Calculated properties

Within DD-PBE0 on HSE06 geometries, O_i-Si_La in A-type lanthanum(III) oxide (q = +2, S = 1/2, approximate Cs symmetry) is found to have a total lanthanum spin population of 0.01 electrons, a total oxygen spin population of 0.99 electrons and a total silicon spin population of 0.00 electrons. Within DD-PBE0 on HSE06 geometries, La on Zr's site next to Nb on Zr's site in monoclinic ZrO2 (space group P21/c) (charge +1, spin 1/2, about C1 symmetry) (remark: a lower, rearranged state exists) is found to have a total lanthanum spin population of 0.02 electrons, a total niobium spin population of 0.00 electrons, a total oxygen spin population of 1.01 electrons and a total zirconium spin population of -0.03 electrons.